Simulation summary

Formula & Symmetry & System & Theory & Result \\
\hline
MnCr3Te4 (manganese chromium telluride) & P-42m & - & DFT (PBEsol) & density 5.918 g cm⁻³; mean nearest-neighbour distance 2.616 angstrom; cell parameter a 5.669 angstrom; length of lattice vector c 6.297 angstrom; average distance from the Cr site to its first coordination shell 2.686 angstrom \\
MgSc2Ir & P4/mmm & - & DFT (r2SCAN) & density 6.220 g cm⁻³; mean nearest-neighbour distance 2.865 angstrom; cell parameter a 3.138 angstrom; length of lattice vector c 8.307 angstrom; mean distance between the iridium site and the 8 closest atoms 2.774 angstrom \\
intermetallic CrSn2 & P6_222 & - & DFT (r2SCAN) & density 7.140 g cm⁻³; mean nearest-neighbour distance 3.079 angstrom; cell parameter a 5.381 angstrom; length of lattice vector c 8.051 angstrom; mean distance between the tin site and the 10 closest atoms 3.106 angstrom \\
MgNdNi2P2 & P-3m1 & - & DFT (PBEsol) & density 6.403 g cm⁻³; mean nearest-neighbour distance 2.434 angstrom; cell parameter a 3.906 angstrom; length of lattice vector c 6.827 angstrom; mean distance between the neodymium site and the 14 closest atoms 3.081 angstrom \\
VTiPtSe6 (vanadium titanium platinum selenide) & P3m1 & - & rev-vdW-DF2 & density 6.700 g cm⁻³; mean nearest-neighbour distance 2.534 angstrom; cell parameter a 3.585 angstrom; length of lattice vector c 17.09 angstrom; mean distance between the titanium site and the 6 closest atoms 2.570 angstrom \\
MoNb9 & P4/mmm & - & DFT (r2SCAN) & density 8.759 g cm⁻³; mean nearest-neighbour distance 2.830 angstrom; cell parameter a 3.271 angstrom; length of lattice vector c 16.51 angstrom; mean distance between the molybdenum site and the 8 closest atoms 2.798 angstrom \\
CaTaO2 (calcium tantalum oxide) & C2/m & - & DFT (PBEsol) & density 9.139 g cm⁻³; mean nearest-neighbour distance 2.267 angstrom; cell parameter a 5.237 angstrom; unit-cell parameter b 3.059 angstrom; length of lattice vector c 6.012 angstrom; interaxial angle β in the conventional cell 107.3 ° \\
Li2PbGeS3Se & Cmm2 & Cm order with 44% unlike pairs & hybrid DFT (HSE06) & density 4.424 g cm⁻³; mean nearest-neighbour distance 2.396 angstrom; cell parameter a 9.198 angstrom; unit-cell parameter b 9.251 angstrom; length of lattice vector c 8.272 angstrom \\
intermetallic ZrCoNi2Al4 & P4/mmm & - & DFT (r2SCAN) & density 5.734 g cm⁻³; mean nearest-neighbour distance 2.550 angstrom; cell parameter a 4.003 angstrom; length of lattice vector c 6.787 angstrom; mean distance between the zirconium site and the 12 closest atoms 2.806 angstrom \\
Mg4AlSe5 & I4/mmm & - & DFT (r2SCAN) & density 4.230 g cm⁻³; mean nearest-neighbour distance 2.722 angstrom; cell parameter a 3.850 angstrom; length of lattice vector c 27.49 angstrom; mean distance between the aluminum site and the 6 closest atoms 2.733 angstrom \\
Ba6Zn5O15 (barium zinc oxide) & R32 & - & DFT (r2SCAN) & density 6.001 g cm⁻³; mean nearest-neighbour distance 2.141 angstrom; cell parameter a 9.982 angstrom; length of lattice vector c 13.38 angstrom; mean distance between the zinc site and the 6 closest atoms 2.051 angstrom \\
NbWMo2Te8 (niobium tungsten molybdenum telluride) & Pmm2 & - & r²SCAN+rVV10 & density 7.896 g cm⁻³; mean nearest-neighbour distance 2.732 angstrom; cell parameter a 3.586 angstrom; unit-cell parameter b 14.08 angstrom; length of lattice vector c 6.204 angstrom; mean distance between the molybdenum site and the 8 closest atoms 2.943 angstrom \\
Mn2Ni3Ge (manganese nickel germanide) & P6_3/mmc & - & DFT (r2SCAN) & density 7.928 g cm⁻³; mean nearest-neighbour distance 2.462 angstrom; cell parameter a 4.827 angstrom; length of lattice vector c 7.445 angstrom; mean distance between the nickel site and the 12 closest atoms 2.574 angstrom \\
CoZr4N5 & I4/m & spins alternating (001) planes & DFT (r2SCAN) & density 7.018 g cm⁻³; mean nearest-neighbour distance 2.234 angstrom \\
MoTi4CN2 & P-6m2 & - & DFT (r2SCAN) & density 5.855 g cm⁻³; mean nearest-neighbour distance 2.205 angstrom; cell parameter a 2.966 angstrom; length of lattice vector c 12.19 angstrom; mean distance between the molybdenum site and the 12 closest atoms 2.922 angstrom \\
Ir3CuRh4Mn4Si4 & P-43m & - & DFT (PBEsol) & density 11.12 g cm⁻³; mean nearest-neighbour distance 2.531 angstrom; cell parameter a 5.912 angstrom; mean distance between the copper site and the 8 closest atoms 2.529 angstrom \\